Computed values

Rb2Sn4Cl5Br5 (#8) was studied in DFT (LDA), where its volume per atom equals 27.3 A^3/atom. Within optB86b-vdW, the (100) surface of WMoGe2Si2 (C2/m) (16.0 Å film) (remark: doubtful: it includes the strain energy of another functional's geometry) is found to have a surface energy of 2.13 J m-2. the RuNi2Si6 (001) surface (#71) (11.6 Å thick layer) was studied in DFT-r2SCAN (remark: doubtful: it includes the strain energy of another functional's geometry), where its surface energy equals 1.80 J m-2. Sn2S2SeTe (#156) was studied in optB86b-vdW, where its electronic DOS in a window of about ±0.4 eV centered on the Fermi energy equals 0.263 states/eV per atom. The neutral point defect V_Al (next to 6 Al, 2 Ni and 5 Pt) in Pt3NiAl4 (#146) (32-atom supercell under -0.5% (0001) biaxial strain ({111} of the parent cubic lattice), pure-element chemical potentials) was studied in DFT-r2SCAN (remark: doubtful: it includes the strain energy of another functional's geometry), where its formation energy equals 3.11 eV. The (11-20) surface of Ga3AsSb2 (P3m1) (8.5 Å film) was studied in DFT-PBEsol, where its valence band maximum below the vacuum level equals 4.69 eV. Within DFT-PBE, the neutral point defect Vac_Li in Li2ZnVO4 (#187) (32-atom simulation cell) is found to have an electronic DOS in a window of about ±0.4 eV centered on the Fermi energy of 0.117 states/eV per atom. Within WC, Hf2SnSiO8 (#119) is found to have a calculated largest gap near E_F of 3.490 eV and a calculated energy of the lowest unoccupied state relative to the highest occupied state of 3.490 eV. Within optB86b-vdW, the ZrNiSi2 (100) surface (#31) (7.7 Å thick layer) is found to have a work function Φ of 4.17 eV. Within DFT (LDA), the NbNO (110) surface (#109) (7.0 Å thick layer) (remark: doubtful: it includes the strain energy of another functional's geometry) is found to have a surface energy of 1.69 J m-2. Within revPBE, the neutral point defect V_O in HfOS (#198) (24 atoms per supercell, pure elements as reference) (remark: doubtful: it includes the strain energy of another functional's geometry) is found to have a formation energy of 5.37 eV. the MoSi (001) surface (#198) (9.7 Å thick layer) was studied in DFT-r2SCAN, where its electronic DOS in a window of about ±0.2 eV centered on the Fermi energy equals 0.666 states/eV per atom. The neutral point defect V_Pt in ZrPtSi2 (#26) (32-atom simulation cell) was studied in DFT-r2SCAN, where its avg. 1NN radial relaxation around the defect (+ outward, − inward) equals -0.029 Å and its maximum host-atom displacement equals 0.166 Å. the delta′-NbN (11-20) surface (#194) (7.4 Å thick layer) was studied in DFT-PBEsol, where its electronic DOS in a window of about ±0.2 eV centered on the Fermi energy equals 0.520 states/eV per atom. Within DFT (LDA), an atomically thin sheet of TiOBr (#59) (2-layer slab) is found to have an electronic DOS in a window of about ±0.2 eV centered on the Fermi energy of 0.517 states/eV per atom. the Sn3Se2Te (100) surface (#71) (8.7 Å thick layer) was studied in DFT-PBE, where its surface energy equals 0.14 J m-2.